Q: What does LAK on r²SCAN geometries give for an O atom (bonded to 3 Ga; 3.06 Å from the defect) at an O vacancy holding one H (charge +1; as H on metal; the missing O was bonded to 3 Ga; nearest metals Ga at 1.9 Å, Ga at 2.1 Å, Ga at 2.3 Å, In at 3.0 Å and Ga at 3.4 Å) in amorphous In-Ga-O with In:Ga = 1:5 (remark: such values missed their lab check; a learned potential made the glass)?
A: The quadrupole coupling C_Q of ¹⁷O is 7.05 MHz.

Task: estimate the DFT-r2SCAN result for an O atom (bonded to 1 In and 3 Zn; 3.64 Å from the defect) at interstitial H (charge +1; as a hydroxyl; nearest metals Zn at 2.6 Å, Zn at 2.6 Å, In at 2.6 Å, Zn at 2.8 Å and Zn at 2.8 Å) in amorphous indium gallium zinc oxide with an atomic ratio of In:Ga:Zn = 5:1:6 (remark: such values missed their lab check; a learned potential made the glass; includes a lasting rearrangement of the glass).
Answer: quadrupole coupling C_Q of ¹⁷O -2.45 MHz and field-gradient asymmetry η 0.33

Task: estimate the HSE06 on r²SCAN geometries result for an O atom (bonded to 3 In and 1 Zn; 3.39 Å from the defect) at interstitial H (charge -1; as a hydroxyl; nearest metals Ga at 2.5 Å, Zn at 2.6 Å, Zn at 2.7 Å, In at 2.7 Å and Zn at 2.8 Å) in InGaZnO₄ quenched into the amorphous state at 270 K ps⁻¹ (remark: such values missed their lab check; a learned potential made the glass; it may ionize in a larger cell; metals trap two of the electrons, and in HSE06 such forms are almost never as stable as charge +1; includes a lasting rearrangement of the glass).
Answer: quadrupole coupling C_Q of ¹⁷O 2.80 MHz

Q: What does r²SCAN with semicore states give for an O atom (bonded to 2 In and 1 Ga at 1.88 to 2.20 Å) in amorphous indium gallium zinc oxide with an atomic ratio of In:Ga:Zn = 2:1:1 (pristine, quenched model 1) (remark: such values missed their lab check; a learned potential made the glass)?
A: The quadrupole coupling C_Q of ¹⁷O is 5.17 MHz.

Task: estimate the DFT-r2SCAN result for an O atom (bonded to 3 Ga; 3.84 Å from the defect) at interstitial H (charge -1; as a hydroxyl; nearest metals Ga at 2.3 Å, In at 2.4 Å, Ga at 2.6 Å, Zn at 2.6 Å and In at 2.6 Å) in amorphous indium gallium zinc oxide with an atomic ratio of In:Ga:Zn = 1:2:1 (remark: such values missed their lab check; a learned potential made the glass; metals trap two of the electrons, and in HSE06 such forms are almost never as stable as charge +1; includes a lasting rearrangement of the glass).
Answer: quadrupole coupling C_Q of ¹⁷O 4.29 MHz and field-gradient asymmetry η 0.47

Task: estimate the HSE06 on r²SCAN geometries result for an O atom (bonded to 2 In and 2 Zn; 3.57 Å from the defect) at interstitial H (charge +1; as a hydroxyl; nearest metals Zn at 2.5 Å, Zn at 2.5 Å, In at 2.6 Å, Zn at 2.7 Å and In at 2.7 Å) in amorphous indium gallium zinc oxide with an atomic ratio of In:Ga:Zn = 1:1:4 (remark: such values missed their lab check; a learned potential made the glass; includes a lasting rearrangement of the glass).
Answer: quadrupole coupling C_Q of ¹⁷O -2.43 MHz

Task: estimate the r²SCAN with semicore states result for an O atom (bonded to 2 In and 1 Ga at 1.86 to 2.20 Å) in amorphous In-Ga oxide (In:Ga = 3:1) (defect-free, quenched sample 1) (remark: such values missed their lab check; a learned potential made the glass).
Answer: quadrupole coupling C_Q of ¹⁷O 5.22 MHz

Task: estimate the DFT-r2SCAN result for an O atom (bonded to 2 In, 1 Ga and 1 Zn at 2.01 to 2.26 Å) in amorphous In-Ga-Zn oxide (In:Ga:Zn = 2:1:2) (defect-free, quenched sample 4) (remark: such values missed their lab check; a learned potential made the glass).
Answer: quadrupole coupling C_Q of ¹⁷O 2.39 MHz and field-gradient asymmetry η 0.85